Calculated properties

Formula	Symmetry	System	Functional	Remark	Change in the rigid work of separation per Sn atom (from the pure crystal's) [eV]	Peak traction (in rigid separation, estimated at r2SCAN's peak opening) [GPa]	Relative change in the peak traction (from the pure crystal's, estimated at r2SCAN's peak opening) [%]
CoSi2	Fm-3m	cleavage through a sheet of Sn on Si sites in the (111) plane, fluorite-type structure, 2.05 Sn per nm² or 1 per 4 primitive cells of the plane, neutral cell, cut between atomic planes 1.53 Å apart, with Si outermost on both sides	r2SCAN+rVV10 on r2SCAN geometries	not checked against measurements	-1.25	27.6	-13.1